Calculated properties

At the DFT-r2SCAN level, an O atom (bonded to 4 In; 3.88 Å from the defect) at interstitial H (charge -1; as a hydroxyl; nearest metals In at 2.4 Å, In at 2.5 Å, In at 2.7 Å, In at 2.9 Å and In at 2.9 Å) in In$_{2}$O$_{3}$ in the amorphous phase (remark: such values missed their lab check; a learned potential made the glass; it may ionize in a larger cell; metals trap two of the electrons, and in HSE06 such forms are almost never as stable as charge +1; includes a lasting rearrangement of the glass) shows a NQCC C_Q for ¹⁷O of 3.09 MHz and an EFG asymmetry parameter η of 0.59.

According to r2SCAN molecular dynamics, the recoil ejection of Br from the surface of pristine Al(110) after an uptake of 2.2 Br atoms nm⁻² (kick along the outward normal to the Br atom, which has 1 Br-Al bond to the surface and is outermost, 0.90 nm² cell at 0 K, one trajectory after a recoil of 3.346 eV, the departing fragment being the kicked atoms with any ligands that hung on them, less any that have broken away) has a rise of the departing fragment at a time of 290.59 fs of 3.52 Å.

According to DFT-HSE06, the C–Mg complex (CSi–MgSi) in β-silicon nitride (P6$_{3}$/m) (most favourable atomic arrangement for each defect charge) (remark: the supercell may bias an open shell's anisotropy; not checked against measurements) has a Fermi level above E$_{V}$ at which the stable charge state changes between -1 and -2, for a hydrostatic volume change of -1.5% of 2.215 eV, a Fermi level above E$_{V}$ at which the stable charge state changes between -1 and -2, for a hydrostatic volume change of +1.5% of 2.196 eV, a thermodynamic transition level ε(-1/-2) relative to the valence band maximum under -2% biaxial strain in the (001) plane of 2.093 eV, a thermodynamic transition level ε(-1/-2) relative to the valence band maximum under +2% biaxial strain in the (001) plane of 2.299 eV, a defect level E(-1/-2) − E$_{v}$ in the most stable orientation, uniaxially stressed along [100] to -1% strain of 2.193 eV and a defect level E(-1/-2) − E$_{v}$ in the most stable orientation, uniaxially stressed along [100] to +1% strain of 2.230 eV.

According to DFT-PBEsol, SrTiO$_{3}$ perovskite ((111) film clamped to the lattice of BaSnO3, space group Cc, pseudocubic axes a ≤ b ≤ c) (remark: the same calculation in r2SCAN+rVV10 missed its lab check; the cell is polar, so this may be a frozen ferroelectric's response; r2SCAN+rVV10 missed a lab check of how strain shifts anatase's soft mode; omits the quantum motion that keeps real SrTiO3 non-polar) has a fraction of the b-axis ionic permittivity due to the soft mode of 0.22 and a soft-mode fraction of the ionic dielectric constant along c of 0.22.

According to HSE06 ΔSCF on r2SCAN+rVV10 geometries, a C atom (bonded to H and 2 N; C-N 1.33 to 1.34 Å) of intact adsorbed 1,2,4-triazole on OH-terminated m-ZrO$_{2}$($\bar{1}$11) (4.5 bridging OH nm⁻²) (areal coverage of 0.75 per square nanometer) (remark: not checked against measurements) has a core-level C 1s binding-energy shift (relative to C bonded to H and 2 N in gaseous triazole, 1.32 and 1.34 Å from its heavy neighbours) of -0.94 eV.

According to ωB97X-D3(BJ), the gas-phase silylation WH2Cp2 + Si2Cl6 → WH(SiCl3)Cp2 + SiHCl3 has an entropy of the singlet transition state relative to the separated reactants at 298 K and 1 bar of -197.1 J/(mol K) and a zero-point vibrational energy contribution to the enthalpy of activation from separated reactants along the singlet path of 4.1 kJ mol⁻¹.

At the DFT-HSE06 level, B on Al's site next to Be on Al's site in wurtzite AlN (P63mc) (charge 0, spin 1/2, about C1 symmetry, nucleus: Al with 4 N at 1.86 to 1.96 Å, 1.96 Å from the atom with the most spin) (remark: the isotropic part lacks core polarization) shows an aluminum-27 A-tensor principal value closest to zero of -21.8 MHz, an intermediate-magnitude principal value of the ²⁷Al hyperfine tensor of -24.5 MHz and a largest-magnitude principal value of the ²⁷Al hyperfine tensor of -25.2 MHz.

At the r2SCAN+rVV10 level, wurtzite AlN co-doped with Zn (8.33% of cation sites) and Hf (8.33% of cation sites) (film orientation (0001), -1% biaxial strain, single quasi-random Al$_{40}$Zn$_{4}$Hf$_{4}$N$_{48}$ supercell, lowest unconstrained path located for switching 48 formula units) shows a transition-state cell volume normalised by the number of cation sites of 21.76 Å^3, a c/a ratio in the transition-state geometry of 1.639 and a computed electronic band gap (at the transition state) of 2.90 eV.

At the DFT-r2SCAN level, an In atom (bonded to 5 O; 3.25 Å from the defect) at an O vacancy holding one H (charge -1; as H on metal; the missing O was bonded to 3 In and 1 Zn; nearest metals In at 2.1 Å, In at 2.1 Å, Zn at 2.2 Å, In at 2.6 Å and Zn at 3.7 Å) in amorphous oxide with a metal composition of In:Ga:Zn = 10:1:1 (remark: not checked against measurements; a learned potential made the glass; it may ionize in a larger cell; metals trap two of the electrons, and in HSE06 such forms are almost never as stable as charge +1; without the cell's charged background, about 0.2 eV higher per unit of positive charge; with the core hole its sign may differ) shows an initial-state In 1s core-level binding energy shift relative to the In average in the defect-free film of 0.20 eV and a defect-induced initial-state shift in the In 1s binding energy of the same atom of 0.27 eV.

According to DFT-HSE06, the B–Ti complex (BMg–TiMg) in magnesium oxide (most favourable atomic arrangement for each defect charge) (remark: not checked against measurements) has a lowest principal value of the force dipole tensor at defect charge q = +3, Fermi level at the top of the valence band (positive when it dilates the crystal) of 3.4 eV, an intermediate principal double-force moment of the defect (elastic dipole, positive = expansive), charge +3, Fermi level at the top of the valence band of 5.9 eV and a maximum principal elastic dipole, charge +3, E$_{F}$ − E$_{VBM}$ = 0 (positive for expansion) of 11.6 eV.

According to CCSD(T)//ωB97X-D3(BJ), the gas-phase dissociation SnF4(NH3) → SnF4 + NH3 (remark: not checked against measurements) has a ΔE$_{diss}$(0 K) of 1.16 eV.

According to DFT-r2SCAN, a Zn atom (bonded to 5 O; 2.46 Å from the defect) at interstitial H (charge -1; as a hydroxyl; nearest metals Ga at 2.4 Å, Zn at 2.5 Å, Zn at 2.7 Å, Ga at 3.2 Å and Ga at 3.2 Å) in amorphous Ga-Zn oxide (Ga:Zn = 2:1) (remark: such values missed their lab check; a learned potential made the glass; metals trap two of the electrons) has a zinc-67 quadrupolar coupling C_Q of 15.3 MHz and an EFG asymmetry parameter η of 0.16.